First-principles data

Task: estimate the r2SCAN+rVV10 result for Sc-substituted polar orthorhombic ZrO₂ with Sc on 6.25% of cation sites and 1.56% of the O sites vacant to compensate it ((001) film, equibiaxial strain +3%, one SQS realization (Zr₃₀Sc₂O₆₃), lowest unconstrained path found for polarization switching in 32 f.u.).
Answer: V_TS per cation 35.51 Å3 and calculated energy gap (at the transition state) 3.95 eV

Task: estimate the optB88-vdW//rev-vdW-DF2 result for BH₂N(C(CH₃)(NCH₃))(CH₃)/Rh(111) (remark: the same calculation in rev-vdW-DF2 missed its lab check).
Answer: binding energy to the surface (negative if bound) -2.69 eV and energy of formation from BH₃(g), NH₃(g), CH₄(g) and H₂(g) 0.40 eV

Task: estimate the B3LYP-D4/C-PCM result for the second transition state in the aqueous cleavage of the Si-N bond of Si(OPO(OH)2)(OH)2-NHSiH3 (a cluster model of nitride in phosphoric acid) by OH⁻ (3 further explicit waters, etchant at 1 mol/L, associative path; at this point: Si-N breaks).
Answer: internuclear distance of the scissile Si–N bond to the leaving group 2.487 Å and unsigned wavenumber of the imaginary mode 148 cm⁻¹

Q: What does HSE06 + transition-state theory with r2SCAN prefactors give for interstitial H in amorphous Ga-Zn-O with an Ga/Zn atomic ratio of 2/1 (mean of the samples) (remark: a learned potential made the glass; the activation energy is too high, to judge by measurements)?
A: The lg(D / cm² s⁻¹) at 100 °C, Fermi level at E_C, with trapping at charge -1 is -19.0, the lg(D / cm² s⁻¹) at 200 °C, Fermi level at E_C, with trapping at charge -1 is -15.2, the lg(D / cm² s⁻¹) at 300 °C, Fermi level at E_C, with trapping at charge -1 is -12.8 and the lg(D / cm² s⁻¹) at 400 °C, Fermi level at E_C, with trapping at charge -1 is -11.1.

Q: What does DFT-PBEsol give for a Cl adatom on Cu(111) (remark: not checked against measurements)?
A: The adsorption energy relative to the free atom (negative = bound) is -3.520 eV.

Task: estimate the ωB97X-D3(BJ) result for the post-reaction complex of the ligand exchange ZrF₄ + AlI₃ → ZrF₃I + AlFI₂ in the gas phase (multiplicity: singlet).
Answer: r(Zr–F) of the scissile bond 2.15 Å, Mayer bond order (MBO) of the Zr–F bond cleaved during the reaction 0.37, r(Al–I) of the scissile bond 4.58 Å, Mayer bond order (MBO) of the Al–I bond cleaved during the reaction 0.00, Zr-I internuclear distance for the bond formed in going from reactants to products 2.65 Å and bond order (Mayer) of the Zr–I bond formed on going from reactants to products 1.20

Q: What does transition-state theory on optB88-vdW//r2SCAN+rVV10 (no better than guessing on published processes) give for the initial uptake of MoCl5 after the inhibitor (dimethylamino)trimethylsilane (100 Pa; a layer with a one-molecule gap in each cell wherever it stays) on clean Co(0001) vs. amorphous SiO₂ with 4.1 OH/nm² (10 Pa precursor partial pressure) (remark: r2SCAN+rVV10 missed its lab check on sticking probabilities; first steps on ideal surfaces, not a film's selectivity; one patch of a glass that a learned potential made; the slab has a lower form; this approach missed its lab check on selectivity; uptake on Co(0001) is rough)?
A: The log10[uptake rate on Co(0001) / uptake rate on SiO₂] at 250 °C is 5.6.

Task: estimate the optB88-vdW//rev-vdW-DF2 result for CN adsorbed on Si-terminated TiSi(210) (axes b < c < a) (remark: the same calculation in rev-vdW-DF2 missed its lab check).
Answer: E_form (ref. CH₄(g), NH₃(g), H₂(g)) 1.88 eV